Simulation summary

With HSE06 hybrid DFT, we obtain for NbZr2CN2 (P-3m1, no. 164) a calculated band gap E_g of 0.0 eV.

With DFT (PBEsol), we obtain for germanium at the aluminum position in LiAlSe2 (lithium aluminum selenide) (I-42d, no. 122) (10% Ge doping) a total spin magnetic moment of the cell of 0.999 μ_B and a largest local magnetic moment (spin contribution) of 0.167 μ_B.

With PET-MAD-S 1.6 (machine-learned potential), we obtain for InAuCu3Sb (R3m, no. 160) an atomic volume of 17 Å3/atom.

With DFT (PBEsol), we obtain for the Mn3MoTi2(110) surface (P4/mmm, no. 123) (6.2 Å thick layer) a surface energy σ of 3.0 J/m2.

Calculations on CuGeP2 (I-42d, no. 122) with r2SCAN+D3(BJ) yield a formation energy per atom of -0.1 eV per atom.

With r2SCAN meta-GGA, we obtain for the Ga2In2N3As(010) surface (Cm, no. 8) (5.1 Å thick layer) an IP of 5.2 eV.

With HSE12, we obtain for a (10-10) thin film of PbZnYb (thickness of about 8 Å, with substitution of the outermost Zn by Cd) an E_vac − E_F of 4.3 eV.

With HSE06 hybrid DFT, we obtain for silicon at the germanium position (site 1 of 3) in TiNi3Y2Ge4 (C222, no. 21) (substituted fraction x = 1/12) an average DOS within approximately ±0.4 eV of the Fermi level of 0.311 states/eV per atom.